## monoclinic AlCoLa(201) surface (C2/m), spin polarization neglected
DFT-PBEsol results
surface energy σ: 1.16 J m-2

## orthorhombic Ta4Hf3Ba8O24(110) surface (Cmmm)
DFT-r2SCAN results
surface energy σ: 1.28 J m-2

## orthorhombic CdZn3N2H4F6(101) surface (Pmn21)
DFT-r2SCAN results
surface energy σ: 0.30 J m-2

## triclinic Al5Li3Te8(012) surface (P1)
r²SCAN+rVV10 results
surface energy σ: 0.45 J m-2

## monoclinic ZrHf2O6(31-1) surface (P21/c)
DFT-r2SCAN results
surface energy σ: 1.22 J m-2

## cubic Sn2Pd(331) surface (Fm-3m)
DFT-r2SCAN results
surface energy σ: 0.66 J m-2

## tetragonal Pd4CaBaSi4(102) surface (P4/mmm)
DFT-r2SCAN results
surface energy σ: 0.93 J m-2

## Hf3Pt2CuIn2Sb (I-4m2), (116) surface
DFT-r2SCAN results
surface energy σ: 1.85 J m-2

## hexagonal Al9Co2Ba(10-10) surface (P6/mmm), spin polarization neglected
DFT-r2SCAN results
surface energy σ: 1.38 J m-2

## orthorhombic CoScSi(201) surface (Pnma)
DFT-r2SCAN results
surface energy σ: 1.92 J m-2

## monoclinic Sn4HfMg3I18(201) surface (C2)
DFT-r2SCAN results
surface energy σ: 0.07 J m-2

## triclinic Ga7Ag16TlB8O32(011) surface (P1)
DFT-r2SCAN results
surface energy σ: 0.51 J m-2